First-principles data

| Compound | Symmetry | Case | Theory | Remark | Result |
|---|---|---|---|---|---|
| Cs2PbGeI6 | Fm-3m, cubic | +3% biaxial strain in the (001) plane | r²SCAN+rVV10 | - | harmonic mean of the directional hole effective masses 0.110 m_0; E_strain 11.96 meV per atom; average in-plane stress (tensile positive) 1.317 GPa |
| Mg3NH3 | Pm-3m, cubic | - | DFT-PBEsol | - | harmonic mean of the directional hole effective masses 1.317 m_0; G_VRH 72.67 GPa; aggregate Young's modulus Y (VRH) 169.9 GPa; elastic tensor component C11 178.9 GPa; elastic tensor component C12 38.91 GPa |
| In2Ga4AlN7 | Imm2, orthorhombic | - | DFT-PBEsol | - | harmonic mean of the directional hole effective masses 0.374 m_0 |
| barium dichloride | Pnma, orthorhombic | - | DFT-PBEsol | doubtful | harmonic mean of the directional hole effective masses 1.099 m_0 |